DFT results

crystal & space group & case & method & remark & Y 3d core-level binding energy shift relative to substitutional Y on the La site in charge state 0 [eV] & initial-state contribution to the Y 3d core-level shift relative to substitutional Y on the La site in charge state 0 [eV] & final-state component of the Y 3d CLS (vs. Y_La with q = 0) [eV] \\
\hline
hexagonal La$_{2}$O$_{3}$ & P$\bar{3}$m1, trigonal & La-site Y adjacent to a native O interstitial, charge +2, on the O site with 4 La at 2.37 to 2.45 Å, atom: Y with 6 O at 2.20 to 2.33 Å, part of the defect & r2SCAN ΔSCF & such values missed their lab check, which had only other elements & -0.07 & -0.15 & 0.08 \\